First-principles data

PBE run on Zn₄GeSiO₈ in No. 82, +2% uniaxial strain along [110] (remark: doubtful) finished: hole mass (harmonic mean over directions) = 3.336 m_e
PBE run on kotulskite (PdTe) in P63/mmc finished: lowest optical phonon at the zone centre (negative if imaginary) = 79.16 cm⁻¹
LDA run on ScGaSb2 in P3m1 finished: mean electron effective mass = 0.55 electron masses
SevenNet-0 (machine-learned potential) run on MgFe₂O₄ (magnesium iron oxide) in No. 141, +1.6% biaxial strain in the (100) plane (remark: doubtful) finished: energy relative to the unstrained cell = 4.528 meV/atom, mean in-plane stress, positive in tension = 4.091 GPa
rSCAN run on TlAlH₄ (thallium aluminum hydride) in No. 119 finished: computed smallest direct gap = 3.902 eV
PBE run on rutile MgF₂ in No. 136 finished: mean electron effective mass = 0.53 electron masses
MACE-MPA-0 (machine-learned potential) run on BaPbTi₂O₆ (barium lead titanium oxide) in No. 38, +1.6% uniaxial strain along [001] finished: volume = 13 Å³ per atom
PBEsol+D3(BJ) run on SnSi₃O₈ in No. 12, -3% uniaxial strain along [010] finished: computed band gap = 3.5 eV
r²SCAN run on RbPb₂PBr₂ in No. 187, -2% biaxial strain in the (0001) plane finished: energy relative to the unstrained cell = 4.493 meV/atom, mean in-plane stress, positive in tension = -1.091 GPa
vdW-DF2 run on Ru₃Co intermetallic in No. 25 finished: volume = 14 Å³ per atom
HSE06 run on PbTiO₃ (lead titanium oxide) in No. 221, on the lattice of PbHfO3 finished: computed band gap = 2.8 eV
SevenNet-l3i5 (machine-learned potential) run on NaYGe₂O₆ in No. 123 finished: bulk modulus = 176 GPa
PBE run on PbSnPBi in No. 160 finished: volume = 35 Å³ per atom
PBEsol run on Al₃Sn intermetallic in No. 223 finished: density = 4.237 g/cm³, mean distance to the nearest neighbour = 2.774 Å, lattice constant a = 5.389 Å, mean distance from the Al site to its 14 nearest neighbours = 3.131 Å
PBE run on NbTa intermetallic in No. 123, on the lattice of HfTa finished: lowest optical phonon at the zone centre (negative if imaginary) = 97.68 cm⁻¹
MACE-MPA-0 (machine-learned potential) run on Cd₂Bi₂O₇ (cadmium bismuth oxide) in No. 227 finished: shear modulus (Hill average) = 52.66 GPa, Young's modulus (Hill average) = 134.9 GPa, elastic constant C11 = 179.4 GPa, elastic constant C12 = 64.47 GPa, elastic constant C44 = 49.68 GPa, Poisson's ratio (Hill average) = 0.281
PBEsol run on CoAg2Al in P3m1, at 15 GPa finished: lattice constant a = 2.717 Å, lattice constant c = 8.312 Å, density = 9.426 g/cm³, mean distance to the nearest neighbour = 2.490 Å, shortest distance from Co to its first shell of neighbours = 2.340 Å, longest distance from Co to its first shell of neighbours = 2.717 Å
PBEsol run on InGaN₂ (indium gallium nitride) in No. 8, -4.5% uniaxial strain along [001] finished: mean electron effective mass = 0.07 electron masses
rev-vdW-DF2 run on SnMoS₂Se₂ in No. 187, +2% biaxial strain in the (0001) plane finished: volume = 22 Å³ per atom
MACE-MPA-0 (machine-learned potential) run on BiTaS₄ (bismuth tantalum sulfide) in No. 65 finished: formation energy = -0.5 eV per atom
PBEsol run on Ta₂MoHg intermetallic in No. 225 (remark: without LO-TO splitting) finished: highest zone-center phonon frequency = 188 cm⁻¹
PBE run on HfZrTi₂Re₈ intermetallic in No. 156 finished: computed band gap = 0.0 eV
PBE run on Al2InN3 in Cmc21 finished: lattice constant a = 9.834 Å, lattice constant b = 5.655 Å, lattice constant c = 5.249 Å, density = 4.796 g/cm³, mean distance to the nearest neighbour = 1.951 Å, shortest distance from N to its first shell of neighbours = 1.905 Å
MS2 run on Ir3Ga in Pm-3m finished: computed band gap = 0.0 eV